DFT results

OH-terminated α-cristobalite SiO$_2$(101) bearing 4.9 single Si–OH groups per square nanometer, C atom (in C9H24N3Zr; bonded to 3 H and N; 3.3 Å above the adsorbate-free surface's top heavy atom) of the adsorbed product of the step O-H* + Zr(NEtMe)4 → O-Zr(NEtMe)3* + HNEtMe, coverage 0.61 per nm² | r²SCAN on r²SCAN+rVV10 geometries (remark: the product may have lower forms) | Bader charge of C (ground state): 0.37 e | Bader charge of C (with the core hole, counting its charge): -0.76 e | adsorbate's gain of Bader electrons with the core hole (which overstates the charge transfer): 0.10